Computed values

c-C(C)CHCHCHCH/Ru(0001); RPBE//rev-vdW-DF2 (remark: the same calculation in rev-vdW-DF2 missed its lab check); formation energy (reference species: CH₄(g), H₂(g)) 7.41 eV
NH₂NH/Mo(111) adsorption system; r2SCAN+rVV10//rev-vdW-DF2 (remark: the same calculation in rev-vdW-DF2 missed its lab check); formation energy (reference species: NH₃(g), H₂(g)) -0.16 eV